We ran r2SCAN+rVV10 on a Cl atom (in Cl2P; bonded to P, and to Ni of the surface) of reacted PCl3 (split into Cl2P (on Ni and Si) and Cl (on Si)) on bare, unpassivated NiSi(010) (space group No. 62, Pnma setting, b shortest) (surface coverage 0.89 nm⁻²) (remark: the thin slab distorts; the surface is metastable, as it has a lower form; other products may be lower) and found that its d(Cl–P) is 2.12 angstrom, its interatomic distance of the Cl-Ni bond (adsorbate to substrate) is 2.50 angstrom and its vertical position with respect to the top non-H surface atom prior to adsorption is 2.2 angstrom.